Crystal, Space group, System, Method, Remark, Specific surface energy [J m-2]
Cs12Ag5BiCuTa5Te24, F222, (031) surface, r2SCAN+rVV10, -, 0.2
RbGa4O(OH)3F8, "P1, no. 1", (01-1) slab, r2SCAN, -, 0.5
ScTi8O6, P2/c, (201) surface, r2SCAN, -, 1.8
LiBaSrOsO6, "F-43m, no. 216", (110) slab, r2SCAN, -, 0.7
Al7BN8, "Cm, no. 8", (021) slab, r2SCAN+rVV10, -, 2.4
FeNiP, "P4/nmm, no. 129", (111) slab, r2SCAN, -, 1.4
CaLaCuGaO5, "Cm, no. 8", (010) slab, r2SCAN, -, 1.6
SnSb3S3Br5, "P1, no. 1", (102) slab, r2SCAN+rVV10, -, 0.2
BAsO3, "P-3, no. 147", (01-12) slab, r2SCAN+rVV10, -, 0.2
Be2BPN4, "Pc, no. 7", (110) slab, r2SCAN, may be polar, 2.5
Ba2AcSF5, "P4/nmm, no. 129", (103) slab, r2SCAN, -, 0.5
Ru2PtGa4, "I4/mmm, no. 139", (107) slab, r2SCAN, -, 1.4
antiperovskite Ni3ZnN, -, "(110) slab, nonmagnetic calculation", r2SCAN, -, 2.0
LaAcCoAlO6, "P4/nmm, no. 129", "(102) slab, nonmagnetic calculation", r2SCAN, may be polar, 2.1
Nb3Mo2Si3C, "P6_3/mcm, no. 193", (10-12) slab, r2SCAN, -, 2.4
Sr16Bi7PdSc7HfO48, "P-1, no. 2", (100) slab, r2SCAN, may be polar, 1.3